Computed values

r²SCAN+rVV10 predicts that a shorted capacitor of polar (Pca21) Hf0.5Zr0.5O2 (001) between N-ended TiN(111) electrodes (8 cation planes thick, ordered alloy, rock-salt TiN strained to fit the film, abrupt single-domain model, polarization counted from cubic fluorite, with 1/2 H added for each outermost cation at its top interface, polarized toward the top interface, at the interface that the polarization points away from) (remark: not checked against measurements; an electrode reconstructed) has an areal number density of film O to electrode Ti contacts of 8.8 per nm², a shortest O(film)–Ti(electrode) distance of 1.94 Å, a mean interfacial bond length between film O and electrode Ti of 2.06 Å, an areal number density of film Hf to electrode Ti contacts of 5.0 per nm², a shortest Hf(film)–Ti(electrode) distance of 3.10 Å and a mean interfacial bond length between film Hf and electrode Ti of 3.50 Å.

r²SCAN+rVV10 predicts that a shorted capacitor of polar (Pca21) ZrO2 (001) between Ti-ended TiN(111) electrodes (8 cation planes thick, rock-salt TiN strained to fit the film, abrupt single-domain model, polarization counted from cubic fluorite, with 1/2 O removed and 1/2 N added for each outermost cation at its top interface, polarized away from the top interface, at the interface that the polarization points toward) (remark: not checked against measurements; the film reconstructed here) has an areal number density of film O to electrode Ti contacts of 22.5 per nm², a shortest O(film)–Ti(electrode) distance of 2.01 Å, a mean interfacial bond length between film O and electrode Ti of 2.15 Å, an areal number density of film Zr to electrode Ti contacts of 23.8 per nm², a shortest Zr(film)–Ti(electrode) distance of 2.74 Å and a mean interfacial bond length between film Zr and electrode Ti of 3.24 Å.